Simulation summary

compound, functional, remark, result
"hydroxylated anatase TiO2(001), with 4.7 terminal OH per nm²", r2SCAN+rVV10, "the real surface's reconstruction is left out; a thin slab's edges, which may be those of its other face", VBM vs. vacuum -7.98 eV; conduction band edge energy on the absolute vacuum scale -5.15 eV
amorphous Al2O3 with 7.2 F per nm², HSE06//r2SCAN+rVV10, "one small patch, and a learned potential made the glass; the surface is metastable, as it has a lower form; a thin slab's edges, which may be those of its other face", VBM vs. vacuum -9.28 eV; conduction band edge energy on the absolute vacuum scale -3.72 eV
"Si(111), with one H on each top Si atom", r2SCAN+rVV10, "a thin slab's edges, which may be those of its other face", VBM vs. vacuum -4.92 eV; conduction band edge energy on the absolute vacuum scale -3.63 eV
"bare α-quartz SiO2(0001), closed by siloxane bridges", r2SCAN+rVV10, "this level lies at the slab's back; a thin slab's edges, which may be those of its other face", VBM vs. vacuum -8.74 eV